Simulation summary

PBEsol gives BaCa3Sr2(110) surface [P4/mmm, no. 123] (6.5 Å film) an electronic DOS in a window of about ±0.2 eV centered on the Fermi energy of 1.475 states/eV per atom.
r2SCAN+D3(BJ) predicts that a sheet of V2SnPt2Se10 [Cm] (1 layer) has an electronic DOS in a window of about ±0.2 eV centered on the Fermi energy of 0.286 states/eV per atom, a spin polarization near the Fermi level of 53.20 % and a largest single-site spin moment (m_max) of 1.460 μ_B.